Computed values

[optB86b-vdW] WS2, 6 layers, AbA CaC AbA BcB AbA BcB stacking, site letters run upward through the stack, cations lowercase and anions uppercase (remark: not checked against measurements): average electrostatic potential at the atoms of layer 2 relative to those of layer 1 (layers numbered from the bottom) = 64.0 mV, average electrostatic potential at the atoms of layer 3 relative to those of layer 2 (layers numbered from the bottom) = -57.2 mV, average electrostatic potential at the atoms of layer 4 relative to those of layer 3 (layers numbered from the bottom) = -56.9 mV, average electrostatic potential at the atoms of layer 5 relative to those of layer 4 (layers numbered from the bottom) = 56.3 mV, average electrostatic potential at the atoms of layer 6 relative to those of layer 5 (layers numbered from the bottom) = -63.9 mV
[optB86b-vdW] WSe2 6-layer with stacking sequence AbA/BcB/AbA/CaC/BcB/CaC, site letters run upward through the stack, cations lowercase and anions uppercase (remark: not checked against measurements): average electrostatic potential at the atoms of layer 2 relative to those of layer 1 (layers numbered from the bottom) = -39.3 mV, average electrostatic potential at the atoms of layer 3 relative to those of layer 2 (layers numbered from the bottom) = 49.0 mV, average electrostatic potential at the atoms of layer 4 relative to those of layer 3 (layers numbered from the bottom) = 50.7 mV, average electrostatic potential at the atoms of layer 5 relative to those of layer 4 (layers numbered from the bottom) = 49.6 mV, average electrostatic potential at the atoms of layer 6 relative to those of layer 5 (layers numbered from the bottom) = -57.5 mV